| compound | symmetry | theory | result |
|---|---|---|---|
| AlCdInS4 | I-4, #82 | TPSS | hole eff. mass (directional harmonic avg.) 0.850 m0 |
| Rb2K3AgO2Te | Pmm2 | DFT (r2SCAN) | volume 31.6 Å^3/atom |